First-principles data

Ru3Sb4 in C2/m by PET-OMAD-S (machine-learned potential) → bulk elastic modulus 131 GPa
Pt3Ga2Sb2 in C2/m by PET-OMat-S (machine-learned potential) → bulk elastic modulus 108 GPa
HfZn2Ga in P4/mmm by r2SCAN meta-GGA → bulk elastic modulus 117 GPa
B2 YRh by GGA-PBEsol → bulk elastic modulus 122 GPa